DD-PBE0 on r²SCAN geometries predicts that an extra W atom in amorphous Zr2Al2O7 (charge +6, Fermi level at mid-gap, mean over cells' lowest sites) (remark: not checked against measurements; a learned potential made the glass) has a solution energy (against a free W atom) of -6.55 eV.
PBEsol on rescaled r²SCAN geometries gives F trapped at a vacancy of O in RuO₂ in P4₂/mnm, no. 136 (F adjacent to 3 Ru and 1 O, including the cost of creating the O vacancy, relative to gas-phase F₂ and pure oxygen) (remark: not checked against measurements; run without spin, though r2SCAN would give the crystal moments) a solution energy (without zero-point energy) of -0.28 eV and a solution energy (with zero-point energy from r2SCAN) of -0.24 eV.
PBEsol on r²SCAN geometries gives vanadium replacing aluminum in CuAl₂ in I4/mcm, no. 140 (remark: not checked against measurements) a solution energy (against bulk V and bulk Al) of 0.80 eV.
optB86b-vdW on r²SCAN geometries predicts that aluminum replacing silicon in NiSi₂ in Fm3̄m, no. 225 (remark: not checked against measurements) has a solution energy (against bulk Al and bulk Si) of -0.79 eV.